Calculated properties

ωB97M-V//ωB97X-D3(BJ) gives gaseous Y(SH) (name: (sulfanyl)yttrium) a Y 5s share of the orbital emptied by vertical ionization of 81 %, a Y 4d share of the orbital emptied by vertical ionization of 11 %, a share of the orbital emptied by vertical ionization that lies outside the free atoms' occupied shells of 6 % and a root-mean-square radius of the orbital emptied by vertical ionization of 2.1 Å. ωB97M-V//ωB97X-D3(BJ) predicts that gaseous YCl (name: yttrium monochloride) has a Y 5s share of the orbital emptied by vertical ionization of 84 %, a Y 4d share of the orbital emptied by vertical ionization of 9 %, a share of the orbital emptied by vertical ionization that lies outside the free atoms' occupied shells of 7 % and a root-mean-square radius of the orbital emptied by vertical ionization of 2.1 Å.